Calculated properties

- zinc-blende CuCl in F-43m, Br substituting for Cl, 1 in 16: PBE a-axis length 5.443 Å, average nearest-neighbor distance at the 4-coordinate dopant site 2.468 Å, volumetric strain based on volume per atom 1.005 %